DFT results

[HSE06] YInI6, neutral Y-on-In antisite (Y_In) in a sheet, supercell of 32 atoms: ionization energy = 7.21 eV
[TM] Ce2Si7 (Cmmm): mean density of states in a window of roughly ±0.2 eV centred on E_F = 0.850 states/eV per atom